Simulation summary

| formula | case | functional | remark | result |
|---|---|---|---|---|
| O vacancy with 2 N in place of 2 O beside it near the interface of orthorhombic Hf0.5Zr0.5O2(100) on amorphous SiO2 | at a depth of 0.7 Å in orthorhombic Hf0.5Zr0.5O2, measured from interface 1 | hybrid DFT (HSE06) | one site in one model; a lower state of another sort isn't counted; involves a charge at which two N have bonded as N2 or its anion; the defect moves or rebonds away from this site; includes a wider rearrangement of the stack; not checked against measurements | passivation reaction energy (negative if exothermic) exchanging atoms with N2 molecules and O2 molecules (Fermi level at mid-gap of orthorhombic Hf0.5Zr0.5O2) 6.32 eV |
| O-vacancy complex with 2 N in place of 2 neighboring O, near the interface between amorphous HfO2 and the amorphous InGaZn4O7 beneath it | 0.2 Å deep in a-HfO2, measured from interface 1 | DFT (r2SCAN) | one site in one model; the defect moves or rebonds away from this site; a lower structure may be missing; involves a charge at which two N have bonded as N2 or its anion; its depth differs with its charge; not checked against measurements | passivation energy relative to N2 and O2 molecular reservoirs (negative = exothermic), EF at midgap of amorphous InGaZn4O7 3.97 eV |